Calculations on cubic perovskite TlNiF3 (Pm-3m) ((110) in-plane biaxial strain of -2%) with hybrid DFT (HSE06) yield a volume per atom of 13.6 Å³/atom.

Calculations on the vanadium manganese oxide V4Mn5O12 (C2/c) with MACE-MPA-0 (machine-learned potential) yield a volume per atom of 12.1 Å³/atom.